First-principles data

PET-OMat-S (machine-learned potential) gives ordered Ta0.5Nb0.5Te4 in P422 a transverse speed of sound in a polycrystal of 1.284 km/s and an elastic Debye temperature of 137.6 K.
SevenNet-0+D3(BJ) (machine-learned potential) gives Ba2Sr4PbSnO2 in P-4m2 a transverse speed of sound in a polycrystal of 1.923 km/s and an elastic Debye temperature of 207.7 K.
EAM (force field) predicts that Fe3Cu in Pm-3m has a transverse speed of sound in a polycrystal of 2.029 km/s and an elastic Debye temperature of 297.3 K.
SevenNet-l3i5 (machine-learned potential) predicts that ordered Sr0.5Ca0.5HfO2F2 in Pm has a transverse speed of sound in a polycrystal of 2.783 km/s and an elastic Debye temperature of 394.0 K.
EAM (force field) gives FeAg3 in Pm-3m (remark: not the ground state) a transverse speed of sound in a polycrystal of 2.176 km/s and an elastic Debye temperature of 288.7 K.
MACE-MPA-0 (machine-learned potential) predicts that Na2AlInSi4O12 in C2 has a transverse speed of sound in a polycrystal of 4.140 km/s and an elastic Debye temperature of 611.1 K.
MACE-MPA-0 (machine-learned potential) predicts that Ba2SrTi3O9 in P3m1 has a transverse speed of sound in a polycrystal of 3.137 km/s and an elastic Debye temperature of 442.1 K.
PET-OMat-S (machine-learned potential) gives CsRb3Br2I2 in I4mm a transverse speed of sound in a polycrystal of 1.095 km/s and an elastic Debye temperature of 104.6 K.
PET-MAD-S 1.6 (machine-learned potential) gives BeZnGe2As2P2 in C2 a transverse speed of sound in a polycrystal of 3.324 km/s and an elastic Debye temperature of 403.9 K.
PET-OMat-S (machine-learned potential) predicts that YSc3Pt4Bi4 in P-43m has a transverse speed of sound in a polycrystal of 2.047 km/s and an elastic Debye temperature of 235.9 K.
PET-OMAD-S+D3(BJ) (machine-learned potential) gives Hg3Zn3TeS2Se3 in P31m a transverse speed of sound in a polycrystal of 1.651 km/s and an elastic Debye temperature of 191.1 K.
PBE gives ordered AlP0.25As0.25Sb0.5 in R3m a transverse speed of sound in a polycrystal of 3.056 km/s and an elastic Debye temperature of 341.0 K.
PBE gives ordered AlP0.2As0.8 in R3m a transverse speed of sound in a polycrystal of 3.498 km/s and an elastic Debye temperature of 406.9 K.
r2SCAN+rVV10 predicts that In3Al3As2PBi3 in Cm has a transverse speed of sound in a polycrystal of 2.128 km/s and an elastic Debye temperature of 229.0 K.
Stillinger-Weber (force field) gives ordered CdS0.25Te0.5Se0.25 in Pmm2 a transverse speed of sound in a polycrystal of 2.113 km/s and an elastic Debye temperature of 225.7 K.
GFN1-xTB (tight binding) predicts that ordered GaAs0.25P0.75 in P-43m has a transverse speed of sound in a polycrystal of 2.980 km/s and an elastic Debye temperature of 348.0 K.
r2SCAN gives Si4SnGe3 in P-43m a transverse speed of sound in a polycrystal of 3.704 km/s and an elastic Debye temperature of 430.3 K.
PBEsol gives ordered In0.5Ga0.25Al0.25As0.25P0.75 in Cm a transverse speed of sound in a polycrystal of 2.936 km/s and an elastic Debye temperature of 340.8 K.
PET-OMat-S (machine-learned potential) predicts that Sn2SiGeS8 in C2 has a transverse speed of sound in a polycrystal of 2.071 km/s and an elastic Debye temperature of 226.0 K.
PET-OMAD-S (machine-learned potential) predicts that ordered Hf0.75Zr0.25SiSe0.5S0.5 in I4mm has a transverse speed of sound in a polycrystal of 3.178 km/s and an elastic Debye temperature of 407.9 K.
rev-vdW-DF2 gives L1₂-ordered AgPt3 a transverse speed of sound in a polycrystal of 1.958 km/s and an elastic Debye temperature of 261.4 K.
PET-OMat-S (machine-learned potential) gives Cd3Hg3Se2STe3 in Cm a transverse speed of sound in a polycrystal of 1.413 km/s and an elastic Debye temperature of 147.6 K.
PBEsol predicts that ordered BaTe0.5S2.5 in Cmm2 has a transverse speed of sound in a polycrystal of 2.456 km/s and an elastic Debye temperature of 277.8 K.
r2SCAN gives ordered Hf0.5Ti0.5NiSn in Pmn21 a transverse speed of sound in a polycrystal of 3.005 km/s and an elastic Debye temperature of 379.4 K.
PBEsol predicts that Ga2Al2GeO8 in C2/m has a transverse speed of sound in a polycrystal of 4.298 km/s and an elastic Debye temperature of 654.2 K.
PET-MAD-S 1.6 (machine-learned potential) gives PbSi5GeC5 in Cm a transverse speed of sound in a polycrystal of 4.558 km/s and an elastic Debye temperature of 637.7 K.
PET-OMat-S (machine-learned potential) gives MnCdV2O7 in C2 a transverse speed of sound in a polycrystal of 2.500 km/s and an elastic Debye temperature of 346.4 K.
Stillinger-Weber (force field) gives ordered Cd0.125Hg0.25Zn0.625S in Pm a transverse speed of sound in a polycrystal of 2.423 km/s and an elastic Debye temperature of 290.4 K.
SevenNet-0 (machine-learned potential) gives ordered Ba0.5Sr0.5NbO3 in P4/mmm a transverse speed of sound in a polycrystal of 3.428 km/s and an elastic Debye temperature of 473.9 K.
PET-OMAD-S (machine-learned potential) predicts that ordered LiZnAs0.75P0.25 in P-43m has a transverse speed of sound in a polycrystal of 3.103 km/s and an elastic Debye temperature of 401.1 K.
PBE gives RuIrNiCu in Pmm2 a transverse speed of sound in a polycrystal of 2.871 km/s and an elastic Debye temperature of 406.7 K.
PBEsol gives Ga4As3N in P-43m a transverse speed of sound in a polycrystal of 2.810 km/s and an elastic Debye temperature of 347.1 K.